DFT results

| compound | system | method | remark | result |
|---|---|---|---|---|
| Y₃Si₅/CdTe (001) | - | r²SCAN with HSE06 band edges | this method failed a lab check: a barrier's change between two contacts on one III–V crystal; this method failed a lab check: a barrier's change between two nitrides or other such compounds on Si or Ge | electron barrier 0.15 eV; hole barrier 1.09 eV |
| Fm-3m ScSe(100) on Fm-3m CoSi2(111) | - | r²SCAN+rVV10 | - | work of separation 1.82 J/m²; shortest distance across 2.59 Å; contact potential -2.10 eV |
| KTaO3/K0.5Ag0.5Ta0.75Nb0.25O3 on La0.5Y0.5ScO3(001) | - | a dielectric-dependent hybrid + SOC | - | hole barrier from the first layer into the second -0.314 eV; calculated first layer's gap 3.753 eV; calculated second layer's gap 3.209 eV |
| zinc-blende BN (110)/FeCo (110) | - | r²SCAN+rVV10 | this method missed its lab check | static permittivity of the film's bulk crystal along the normal 6.94; electronic permittivity of the film's bulk crystal along the normal 4.47 |
| MgAg (111) contact to Sr₂NBr (0001) | - | r²SCAN+rVV10 with HSE06 band edges | this method failed a lab check: a barrier's change between two metals on one substrate | electron barrier 0.91 eV; hole barrier 1.97 eV |
| W (110)/ScPO₄ (100) | - | r²SCAN+rVV10 | this method failed a lab check: a work of adhesion's change between two substrates | work of separation 1.07 J/m²; work of adhesion (at most twice the metal's surface energy) 1.07 J/m²; contact angle 137 degrees |
| P21/m MoTe2(001) on C2/c Y2SiO5(10-1) | - | r²SCAN+rVV10 | - | shortest distance across 3.02 Å; interface dipole -0.82 eV |
| Al₀.₅Ga₀.₅As/GaAs(001) heterojunction with an interfacial Bi_As defect | 0.78×10¹⁴ per cm² | DFT-r2SCAN | - | segregation energy (from the interior of GaAs) 0.00 eV; segregation energy (from the interior of Al0.5Ga0.5As) -0.19 eV; shift of the band offsets (Al0.5Ga0.5As less GaAs) 0.00 eV |
| boron replacing silicon at the interface of TiN(111) with 4H-SiC(0001) | 3.05×10¹⁴ per cm² | DFT-r2SCAN | the Fermi level reaches a band edge; an idealized interface; this method failed its lab check on Si and Ge | shift of the electron barrier (doped less clean) 0.91 eV |
| C2/m Al2O3(100) on Pnma NdScO3(101) | - | r²SCAN+rVV10 | - | work of separation 1.70 J/m²; shortest distance across 1.88 Å; interface dipole 1.35 eV |
| trigonal SiO₂ (10-10)/Rh (111) | - | r²SCAN+rVV10 | this method missed its lab check | electronic permittivity of the film along the normal 2.43 |
| Cs₂PbCl₆ (100)/rhombohedral Ga₂O₃ (01-12) heterointerface | - | r²SCAN+rVV10 with HSE06 band edges | - | valence offset (film less substrate) -0.19 eV; conduction offset (film less substrate) -2.40 eV |
| PtSi (101)/BaSrTi₂O₆ (100) [perovskite (110)] | - | r²SCAN+rVV10 | - | shortest distance across 1.67 Å; interface dipole 1.27 eV |
| Ca₂ZnN₂ (001)/K₂SnCl₆ (100) heterointerface | - | r²SCAN+rVV10 with HSE06 band edges | - | valence offset (film less substrate) 3.07 eV; conduction offset (film less substrate) 0.97 eV |
| HgCdTe₂ (100) [zincblende (110)]/SrNiF₆ (10-10) heterointerface | - | r²SCAN+rVV10 with HSE06 band edges | - | valence offset (film less substrate) 3.11 eV; conduction offset (film less substrate) -0.29 eV |
| Si₀.₆₅₆₂₅Ge₀.₂₁₈₇₅Sn₀.₁₂₅/Si heterojunction on a (001) Si₀.₅Ge₀.₅ substrate | - | HSE06 + SOC | - | electron barrier from the first layer into the second -0.348 eV; hole barrier from the first layer into the second 0.408 eV; calculated first layer's gap 0.732 eV; calculated second layer's gap 0.793 eV |